Computed values

Q: What does r²SCAN give for a lanthanum-for-strontium substitution in SrPd2Al (R-3m, rhombohedral) (1 in 8)?
A: The ΔE_sub is -0.40 eV.

Q: What does r²SCAN give for an arsenic-for-selenium substitution (2-fold site) in Na2ZnGe2Se6 (Fmmm, orthorhombic) (1 in 24)?
A: The ΔE_sub is 1.59 eV.

Task: estimate the MACE-MPA-0 (machine-learned potential) result for a zinc-for-indium substitution in In2MnZr2S6 (C2/m, monoclinic) (1 in 6) (remark: not the ground state).
Answer: ΔE_sub 0.82 eV

Task: estimate the HSE06+D3(BJ) result for Cd substituting for Si in orthorhombic SiSe2 (Ibam) (1 in 12) (remark: doubtful: it includes the strain energy of another functional's geometry).
Answer: ΔE_sub 2.86 eV

Q: What does PBEsol give for a tin-for-phosphorus substitution (next to 1 La, 2 Sc and 3 Y) in LaY2ScP4 (P2/m, monoclinic) (1 in 16)?
A: The ΔE_sub is 2.44 eV.

Task: estimate the r2SCAN+SOC result for a calcium-for-yttrium substitution in YZnGa2 (P4/mmm, tetragonal) (1 in 8) (remark: doubtful: it includes the strain energy of another functional's geometry).
Answer: ΔE_sub 1.16 eV

Q: What does WC give for Zn substituting for Cu in CuAlS2 (P-4m2) (1 in 16) (remark: doubtful: it includes the strain energy of another functional's geometry)?
A: The ΔE_sub is 0.99 eV.

Q: What does r²SCAN give for a rhodium-for-niobium substitution (8-fold site) in γ-pentaniobium trisilicide (1 in 20)?
A: The ΔE_sub is 0.43 eV.